First-principles data

When Fe0.84P0.16 glass is calculated with DFT-r2SCAN (remark: a learned potential made the glass), the harmonic heat capacity (100 K) is 0.244 J/(g K), the harmonic heat capacity (150 K) is 0.338 J/(g K), the harmonic heat capacity (200 K) is 0.389 J/(g K), the harmonic heat capacity (250 K) is 0.418 J/(g K), the harmonic heat capacity (300 K) is 0.435 J/(g K) and the harmonic heat capacity (400 K) is 0.454 J/(g K).